DFT results

TaSn3S5Se3 in Pm, on the lattice of VSn3S5Se3 by vdW-DF-cx -> computed VBM–CBM gap 0.0 eV
dilithium disulfide in No. 2 by evGW0@r2SCAN -> computed VBM–CBM gap 3.9 eV